Calculated properties

According to rSCAN, a neutral Ni antisite on the Pt site in trigonal Hf3Pt2NiAl3 [P31m] (27 atoms/cell) has a DOS within ~0.4 eV of E_F of 0.337 states/eV per atom.

According to v2-sregTM, tetragonal MoMnFeAl [P4mm] has a DOS within ~0.4 eV of E_F of 0.522 states/eV per atom.

According to PBEsol, a neutral Zr antisite on the Ru site in rhombohedral Zr2RuZn3 [R-3m] (24 atoms/cell) has a DOS within ~0.4 eV of E_F of 0.837 states/eV per atom.

According to HSE06, Ta on the Ti site (site 1 of 3) in monoclinic ZrTi3Pt4Si4 [Pm] (sublattice concentration 1/6) has a DOS within ~0.4 eV of E_F of 0.290 states/eV per atom.